With GGA-PBEsol, we obtain for Ag2CuSb (space group P3m1, trigonal) (under an applied pressure of 2.5 GPa) (remark: doubtful: the k-mesh, or the interpolation on it, may be too coarse) a Fermi velocity averaged over the Fermi surface of 9.038 10⁵ m/s.

With WC, we obtain for Ti2SiSn (space group Pmmm, orthorhombic) (remark: doubtful) a Fermi velocity averaged over the Fermi surface of 3.473 10⁵ m/s.

Calculations on NiAs-type scandium monotelluride (space group P63/mmc, hexagonal) (ε_biax = +2% in the (0001) plane) with DFT-LDA (remark: doubtful) yield a Fermi velocity averaged over the Fermi surface of 3.374 10⁵ m/s.

With GGA-PBE, we obtain for alpha-manganese telluride (space group P63/mmc, hexagonal) (-1.5% uniaxial deformation along [0001]) a Fermi velocity averaged over the Fermi surface of 2.716 10⁵ m/s, a largest atomic spin magnetic moment of 3.973 Bohr magnetons, a strain energy Es of 1.025 meV per atom and an applied uniaxial stress (σ > 0 for tension) of -0.789 GPa. Measurements on unstrained MnTe (NiAs type, P63/mmc) find an ordered moment of 5 μB (for Mn).

Calculations on TiFe (space group Pm-3m) (+3.6% biaxial strain in the (001) plane, other dimensions held) with GGA-PBEsol yield a Fermi velocity averaged over the Fermi surface of 4.000 10⁵ m/s, a strain energy Es of 48.89 meV per atom and a mean in-plane stress σ∥ (positive = tensile) of 16.13 GPa.

With GGA-PBEsol, we obtain for V3Ge (space group Pm-3m, cubic) (remark: doubtful) a Fermi velocity averaged over the Fermi surface of 2.027 10⁵ m/s.

With GGA-PBE, we obtain for WN (space group P63mc) (remark: doubtful) a Fermi velocity averaged over the Fermi surface of 3.854 10⁵ m/s.

Calculations on Ni2NF (space group P-4m2, tetragonal) with DFT-LDA yield a Fermi velocity averaged over the Fermi surface of 1.684 10⁵ m/s.

With WC, we obtain for LaGaGe (space group P-6m2) a Fermi velocity averaged over the Fermi surface of 4.358 10⁵ m/s.

Calculations on hcp Ir (space group P63/mmc) (+2% biaxial strain in the (0001) plane) with AM05+SOC (remark: doubtful) yield a Fermi velocity averaged over the Fermi surface of 4.377 10⁵ m/s.

Calculations on L12 MnNi3 with GGA-PBE (remark: doubtful) yield a Fermi velocity averaged over the Fermi surface of 2.389 10⁵ m/s.

With rSCAN, we obtain for TiMoN2 (space group P-6m2, hexagonal) (under an applied pressure of 4 GPa) a Fermi velocity averaged over the Fermi surface of 2.474 10⁵ m/s.

With WC, we obtain for MoSiC2 (space group P3m1, trigonal) (ε_biax = +3% in the (10-10) plane) a Fermi velocity averaged over the Fermi surface of 3.406 10⁵ m/s.

Calculations on titanium monosilicide (space group P63/mmc, hexagonal) with DFT-LDA yield a Fermi velocity averaged over the Fermi surface of 2.984 10⁵ m/s and an energy difference ΔE with respect to the Pnma phase of 448.6 meV per atom.

Calculations on MnCoPdNi (space group Pmmm, orthorhombic) (ε_biax = -0.5% in the (001) plane) with GGA-PBEsol (remark: doubtful) yield a Fermi velocity averaged over the Fermi surface of 2.349 10⁵ m/s.

Calculations on AgInOSe (space group P3m1, trigonal) with GGA-PBE (remark: doubtful) yield a Fermi velocity averaged over the Fermi surface of 2.760 10⁵ m/s.

Calculations on Ag2CuAl (space group P3m1, trigonal) (under an applied pressure of 5 GPa) with GGA-PBE (remark: doubtful) yield a Fermi velocity averaged over the Fermi surface of 9.257 10⁵ m/s.

With GGA-PBEsol, we obtain for L12 trinickel silicide a Fermi velocity averaged over the Fermi surface of 1.664 10⁵ m/s, a Voigt–Reuss–Hill shear modulus of 118.2 GPa, a Young's modulus E in the Hill approximation of 304.7 GPa, a C11 of 354.7 GPa, a C12 of 184.6 GPa and a C44 of 147.3 GPa. When it is measured, the Young's modulus is 139.3 GPa.

Calculations on PbHgSe2 (space group R-3m, rhombohedral) with PW91 yield a Fermi velocity averaged over the Fermi surface of 4.686 10⁵ m/s.

With DFT-LDA, we obtain for zirconium diphosphide (space group P6/mmm, hexagonal) (remark: doubtful) a Fermi velocity averaged over the Fermi surface of 6.589 10⁵ m/s.

Calculations on 1T-platinum ditelluride with r2SCAN+rVV10 (remark: doubtful) yield a Fermi velocity averaged over the Fermi surface of 5.433 10⁵ m/s.

With GGA-PBEsol, we obtain for hafnium nitride (space group P63/mmc, hexagonal) (remark: doubtful) a Fermi velocity averaged over the Fermi surface of 5.116 10⁵ m/s.

With GGA-PBE, we obtain for NiCu2 (space group I4/mmm) a Fermi velocity averaged over the Fermi surface of 4.453 10⁵ m/s.

With DFT-LDA, we obtain for Ru2CoNi (space group P4/mmm) (on the lattice of Fe2CoNi) (remark: doubtful) a Fermi velocity averaged over the Fermi surface of 2.771 10⁵ m/s.